crystal, space group, functional, result, experiment
Cd7Te6I2, P-4m2, HSE06, theoretical least direct gap 1.80 eV, -
Cl1 Cr1 Se1, #51, HSE06, theoretical least direct gap 0.71 eV, -
Nb1 O15 P5, #1, r2SCAN, theoretical least direct gap 3.09 eV, -
β-boric oxide, -, HSE06, theoretical least direct gap 10.98 eV, -
B2 Hf1 K2 O6, #164, HSE06, theoretical least direct gap 5.77 eV; theoretical band gap with spin-orbit coupling 5.77 eV, -
Ba1 F6 Li1 Sc1, #216, HSE06, theoretical least direct gap 9.22 eV, -
chalcopyrite copper aluminum sulfide, #122, HSE06, theoretical least direct gap 3.16 eV, "band gap 3.49 eV (chalcopyrite, 300 K, direct, electroreflectance)"
potassium tetrafluorozincate, #139, HSE06, theoretical least direct gap 7.95 eV, -
Br4 Cd1 I2 Tl4, #128, r2SCAN+rVV10, theoretical least direct gap 2.56 eV, -
I2 Lu1 O2 Sc1, #28, optB86b-vdW, theoretical least direct gap 2.36 eV, -
Au2 Ca1 O8 Sr4, #139, HSE06, theoretical least direct gap 2.93 eV; density 6.90 g/cm³; energy above competing phases 43 meV/atom, -
sulvanite-type Cu3TaSe4, P-43m, HSE06, theoretical least direct gap 3.09 eV; density 6.01 g/cm³; energy above competing phases -127 meV/atom, -
thallium indium diselenide, #59, r2SCAN+rVV10, theoretical least direct gap 0.92 eV, "TlInSe2 (TlSe type, I4/mcm): smallest direct gap 1.36 eV (single crystal, forbidden direct transition fit, optical absorption)"
magnesium zirconate, #161, HSE06, theoretical least direct gap 6.46 eV, -
cesium auride oxide, #194, HSE06, theoretical least direct gap 2.46 eV; theoretical band gap with spin-orbit coupling 2.39 eV, -
Pt2SeS, P-4m2, HSE06, theoretical least direct gap 1.47 eV, -
LiIn(CO3)2, R-3, HSE06, theoretical least direct gap 6.31 eV; density 3.99 g/cm³; energy above competing phases -62 meV/atom, -
Br3 Cl3 Cu1 Nb1, #146, HSE06, theoretical least direct gap 1.56 eV, -
Cl1 Cs1 F2 Pb1, #99, HSE06, theoretical least direct gap 4.31 eV, -
O9 Y2 Zr3, #1, HSE06, theoretical least direct gap 5.78 eV; density 5.66 g/cm³, -
Ag1 Ba1 La1 Te3, #63, HSE06, theoretical least direct gap 1.86 eV, -
CaCdF4, R-3m, HSE06, theoretical least direct gap 6.48 eV, -
TlSiH2Cl, P21/m, HSE06, theoretical least direct gap 3.39 eV, -
Cs1 Ga1 O6 Si2, #20, r2SCAN, theoretical least direct gap 5.11 eV, -